| compound | space group | case | functional | result | expt. |
|---|---|---|---|---|---|
| tetragonal IrPdSrGe2 | No. 119 | - | PET-OMat-S (machine-learned potential) | c44 47.62 GPa; Poisson's ratio ν_H in the Hill approximation 0.349; v_L (polycrystal) 3.406 km s⁻¹; speed of sound (shear waves, polycrystal) 1.640 km s⁻¹; θ_D^el 202.2 K | - |
| tetragonal PtCo2Fe | No. 123 | - | optB88-vdW | density of states within about 0.2 eV of the Fermi energy 1.051 states/eV per atom; mean Fermi speed 3.142 10⁵ m/s; spin polarisation of the electronic states near the Fermi level -50.84 %; largest on-site spin moment 2.759 μB | - |
| orthorhombic Cu2GeSSe2 | No. 36 | +2.4% biaxial strain in the (010) plane | DFT (r2SCAN) | cell length a 11.86 Å; cell parameter along the b axis 6.544 Å; c lattice constant 6.502 Å; density ρ 5.131 g/cc; average nearest-neighbor distance ⟨d_NN⟩ 2.319 Å; d_min(Se–first shell) 2.370 Å | - |
| orthorhombic Mn2SrP2 | No. 69 | - | hybrid DFT (HSE06) | density of states within about 0.4 eV of the Fermi energy 0.193 states/eV per atom; spin polarisation of the electronic states near the Fermi level -4.71 %; largest on-site spin moment 4.432 μB | - |
| tetragonal AuAgPt2Zr8 | No. 139 | -1.6% biaxial strain in the (100) plane | r²SCAN-L | calculated energy band gap 0.00 eV | - |
| monoclinic Al2InScN4 | No. 12 | at 4 GPa | DFT (r2SCAN) | cell length a 10.16 Å; cell parameter along the b axis 3.046 Å; c lattice constant 5.230 Å; density ρ 5.617 g/cc; average nearest-neighbor distance ⟨d_NN⟩ 2.098 Å; d_min(N–first shell) 2.051 Å | - |
| tetragonal Be4CsAs3 | No. 123 | - | DFT (r2SCAN) | ΔH_f -0.35 eV per atom | - |
| tetragonal YInSc2N4 | No. 99 | - | ωB97X | calculated direct band gap 6.162 eV | - |
| rhombohedral GeBi2Te4 | No. 166 | - | hybrid DFT (HSE06) | calculated direct band gap 1.057 eV | band gap 0.23 eV |
| rhombohedral InGeTe2 | No. 166 | +3% biaxial strain in the (0001) plane, other dimensions held | DFT-PBEsol | average nearest-neighbor distance ⟨d_NN⟩ 3.047 Å; d_min(Te–first shell) 3.017 Å; longest Te–neighbour distance in the first coordination sphere 3.135 Å | - |
| monoclinic V4Hf | No. 12 | - | rev-vdW-DF2 | density of states within about 0.2 eV of the Fermi energy 1.371 states/eV per atom | - |
| monoclinic MoWGe4 | No. 12 | - | LDA (VWN) | density of states within about 0.2 eV of the Fermi energy 0.271 states/eV per atom | - |